[r2SCAN+rVV10] Si(100)-(2×1) fully terminated by H–Si–Si–OH dimers, all oriented the same way along the row, reaction O-H* + AlCl3 → O-AlCl2* + HCl (first ligand exchange), 1.18 nm² cell (remark: this method missed its lab check on barriers): activation energy from the adsorbed state = 0.96 eV, TS energy relative to isolated reactants = -1.07 eV, reverse activation barrier Ea,r with respect to the adsorbed products = 0.56 eV
[RPBE//r2SCAN+rVV10] SiO₂(101) (α-cristobalite, 4.9 NH₂/nm²), reaction N-H* + SiCl4 → N-SiCl3* + HCl (first ligand exchange), 1.63 nm² cell (remark: r2SCAN+rVV10 missed its lab check on barriers; the surface is metastable, as it has a lower form): activation energy from the adsorbed state = 0.27 eV, TS energy relative to isolated reactants = 0.94 eV, reverse activation barrier Ea,r with respect to the adsorbed products = 0.26 eV, overall energy barrier including desorption (largest rise from any state to a subsequent one) = 0.94 eV